Computed values

NiAu₄In (space group P4/mmm, #123), on the lattice of NiAu4Ag by hybrid DFT (HSE06) → calculated band gap 0.00 eV
MoSi2-type Zr₂Pd (space group I4/mmm, #139), +1.5% shear strain between [110] and [001] by hybrid DFT (HSE06) → calculated band gap 0.00 eV
ordered CuGaSe₁.₅Te₀.₅ (space group C2, #5), +1.2% shear strain between [100] and [010] by DD-r2SCANH+SOC → calculated band gap 1.14 eV
ordered In₀.₂₅Ga₀.₇₅Sb₀.₂₅As₀.₇₅ (space group Amm2, #38) by TPSSh → calculated band gap 0.51 eV
ordered IrAsSe₀.₇₅S₀.₂₅ (space group R3, #146) by hybrid DFT (HSE06) → calculated band gap 2.16 eV
Mg₂PbSnS₄ (space group P2/m, #10) by hybrid DFT (HSE06) → calculated band gap 1.11 eV
In2Al3N3P2 (space group R3m), on the lattice of Ga2Al3N3P2 by hybrid DFT (HSE06) → calculated band gap 0.00 eV
ordered Ti₀.₂₅Zr₀.₇₅ (space group Pm3̄m, #221) by N12-SX → calculated band gap 0.00 eV [expt.: Ti0.25Zr0.75 (alloy, α (hcp), P63/mmc): band gap = 0 eV (a metal, no gap)]
Al₂BP₃ (space group I4̄m2, #119), +4.5% shear strain between [110] and [001] by hybrid DFT (HSE06) → calculated band gap 1.56 eV
ordered SrCaMgSb₁.₅As₀.₅ (space group Cm, #8) by HISS → calculated band gap 1.59 eV
CdO (space group Fm-3m), +2.4% biaxial strain in the (001) plane by hybrid DFT (HSE06) (remark: doubtful) → calculated band gap 0.75 eV [expt.: unstrained CdO (rocksalt, Fm-3m): band gap = 0.84 eV (300 K, indirect)]
cadmium sulfide (space group R3m, #160), +0.75% biaxial strain in the (0001) plane by hybrid DFT (HSE06) → calculated band gap 2.14 eV [expt.: unstrained CdS (hexagonal (greenockite)): band gap = 2.42 eV (direct)]